DFT results

| Formula | Space group | Functional | Volume [A^3/atom] |
|---|---|---|---|
| BaIr₂B₂ | Fddd | HSE06 | 15.9 |
| V₃In | Pm3̄n | BEEF-vdW | 15.4 |